Simulation summary

According to HSE06 on r2SCAN geometries, the 24 Zn atoms in a-InGaZnO4 (defect-free, melt-quenched sample 5) (remark: such values missed their lab check; a learned potential made the glass) has a mean size of the quadrupole coupling C_Q of ⁶⁷Zn (over all) of 19.9 MHz, a mean size of the quadrupole coupling C_Q of ⁶⁷Zn (over the 13 bonded to 4 O) of 21.7 MHz and a mean size of the quadrupole coupling C_Q of ⁶⁷Zn (over the 10 bonded to 5 O) of 17.9 MHz.